formula; symmetry; functional; remark; energy per atom referenced to the Pmn21 atomic arrangement [meV/atom]
PdPtB; P2/m; TM; doubtful: it includes the strain energy of another functional's geometry; -12.76